{"compound": "(101) surface of α-cristobalite SiO2 with 4.9 Q³ silanols/nm²", "system": "band of the O-H stretch of hydrogen-bonded OH bonded to Si (mixed with the antisymmetric C-H stretch of CH3 bonded to N; C-H stretch of CH3 bonded to N; the lower in wavenumber of 2 such; one mode per cell) at the reacting site before the step O-Mo(NMe2)3* → O-MoH(NMe2)2* + MeN=CH2 (earlier: Mo(NMe2)4 binds at O-H and loses NMe2 as HNMe2), in-plane cell area of 1.6 nm²", "method": "r2SCAN+rVV10", "remark": "such values missed their lab check in r2SCAN+rVV10; rough for a hydrogen-bonded group", "anharmonic wavenumber (Morse estimate) [cm-1]": 2764}
{"compound": "hydroxylated monoclinic HfO2(-111), with 2.3 terminal OH and 2.3 bridging OH per nm²", "system": "band of the O-H stretch of hydrogen-bonded OH bonded to two Hf (one mode per cell) at the reacting site after the step O-H* + HfCp2Cl2 → O-Hf(C5H5)2Cl* + HCl, 1.3 nm² cell", "method": "r2SCAN+rVV10", "remark": "such values missed their lab check in r2SCAN+rVV10; the product may have lower forms; rough for a hydrogen-bonded group", "anharmonic wavenumber (Morse estimate) [cm-1]": 3176}
{"compound": "hydroxylated α-Al2O3(1-102) surface with 4.1 terminal and 4.1 bridging OH groups per nm²", "system": "band of the O-H stretch of hydrogen-bonded OH bonded to three Al (the 2nd highest in wavenumber of 3 such; one mode per cell) at the reacting site after the step O-H* + SiMe3(NMe2) → O-SiMe3* + HNMe2, in-plane cell area of 1.2 nm²", "method": "r2SCAN+rVV10", "remark": "such values missed their lab check in r2SCAN+rVV10; the product may have lower forms; rough for a hydrogen-bonded group", "anharmonic wavenumber (Morse estimate) [cm-1]": 2608}
{"compound": "a-InGaZnO4 terminated by OH at an areal density of 6.9 nm⁻²", "system": "band of the O-H stretch of weakly hydrogen-bonded OH bonded to Ga and W (one mode per cell) at the reacting site after the step O-H* + WF6 → O-WF5* + HF, in-plane cell area of 1.2 nm²", "method": "r2SCAN+rVV10", "remark": "such values missed their lab check in r2SCAN+rVV10; one small patch, and a learned potential made the glass; the product may have lower forms; rough for a hydrogen-bonded group", "anharmonic wavenumber (Morse estimate) [cm-1]": 3447}